Computed values

Compound, Symmetry, Functional, Formation energy from the elements [eV per atom]
Rh2CuV, Fm-3m, DFT (r2SCAN), -0.33
Ti2CuIn, P4/mmm, SevenNet-l3i5 (machine-learned potential), -0.08